Simulation summary

PBE run on ordered GaP0.5As0.25Sb0.25 (Cm, monoclinic) finished: formation energy from the elements = -0.3 eV/atom